Simulation summary

DFT (LDA) predicts that the (110) surface of CaZn2Sb2 in #38 (12.2 Å thick layer) (remark: doubtful: it includes the strain energy of another functional's geometry) has a surface energy per unit area of 0.79 J/m2.
hybrid DFT (HSE06) predicts that the (100) surface of IrSbS in Pca21 (9.0 Å film) has a surface energy per unit area of 1.32 J/m2.